Simulation summary

Task: estimate the transition-state theory on rev-vdW-DF2//r²SCAN+rVV10 result for the ligand transfer F* + SOCl2 → Cl* + SOFCl, which hands Cl to a top Hf atom (originally bonded to 6 F) on amorphous HfF$_4$ (simulation cell with a 1.39 nm² cross-section parallel to the surface) (remark: r2SCAN+rVV10 missed its lab check on barriers; a lower path may exist; one site of one small amorphous model; the barrier may be largely the molecule's release from another site; the products lie above the transition state).
Answer: log10 of the rate of crossing the barrier in s⁻¹ (from the gas at 1 Torr, per free site, 150 °C) -0.9, log10 of the rate of crossing the barrier in s⁻¹ (from the gas at 1 Torr, per free site, 250 °C) -0.7, log10 of the rate of crossing the barrier in s⁻¹ (from the gas at 1 Torr, per free site, 350 °C) -0.5, log10 of the rate constant of crossing the barrier in s⁻¹ (from the adsorbed state, 150 °C) 3.2, log10 of the rate constant of crossing the barrier in s⁻¹ (from the adsorbed state, 250 °C) 5.0 and log10 of the rate constant of crossing the barrier in s⁻¹ (from the adsorbed state, 350 °C) 6.2